Formula	Symmetry	Theory	Result
RbAlO₂ (rubidium aluminate)	Fd3̄m, No. 227	r²SCAN	calculated Eg (direct) 4.23 eV
Li₃Nb₃TeO₁₂	P1, No. 1	DD-r2SCANH with spin-orbit coupling	lowest direct band-to-band transition energy minus band gap in DD-r2SCANH 0.03 eV
defect chalcopyrite zinc gallium telluride	-	Boltzmann equation in r2SCAN	relative coherence contribution to the lattice thermal conductivity at 300 K (BTE, r2SCAN) 0.71 %; ratio of κL in the most conductive direction to that in the least conductive at 300 K (Boltzmann transport, r²SCAN) 1.15; lowest directional κL at 300 K (r2SCAN, phonon BTE) 5.44 W/mK; mean ratio of phonon line width to phonon frequency at 300 K (DFT-BTE, r2SCAN) 0.81 %; lattice thermal conductivity (κxx + κyy + κzz)/3 at 300 K (r2SCAN, BTE) 5.72 W/mK; r²SCAN κl,avg at T = 300 K and grain size d = 20 nm 1.46 W/mK
Zr₂Ni₂P₃	C2/m, No. 12	r²SCAN	volumetric mass density 6.19 g/cc; E_hull (compound itself excluded from the hull) 30 meV per atom; E_coh per atom 5.54 eV atom⁻¹; electronic density of states at the Fermi level N(EF) 0.36 per eV per atom